Computed values

Task: estimate the DD-PBE0 on HSE06 geometries result for the Cl-Sr pair ($\mathrm{Cl_{O}}$–$\mathrm{Sr_{Zr}}$) in monoclinic zirconium dioxide (P2$_{1}$/c, no. 14) (charge -2, spin 1/2, on the O site with 3 Zr at a mean 2.09 Å, about C1 symmetry, nucleus: Cl with 2 Zr at 2.45 to 2.49 Å, 2 O at 2.60 to 2.68 Å and 1 Sr at 2.74 Å, part of the defect, 2.49 Å from the atom with the most spin) (remark: the isotropic part lacks core polarization).
Answer: ³⁵Cl isotropic HFCC -2.09 MHz and ³⁵Cl dipolar hyperfine constant T (A∥ = a$_{iso}$ + 2T) 0.40 MHz